Computed values

formula  space group  system  experimental value  theory  result
rutile SnO2  P42/mnm  (101) surface, 13.3 Å film  SnO2 (P42/mnm): ionisation energy 8.6 eV  v2-sregTM  ionization potential (IP) 7.27 eV
GdCsS₂  P6₃/mmc  neutral V_{Cs}, periodic cell with 32 atoms  -  DFT (PBEsol)  total magnetic moment per cell 55 μB; largest local spin magnetic moment μ_spin 6.918 μB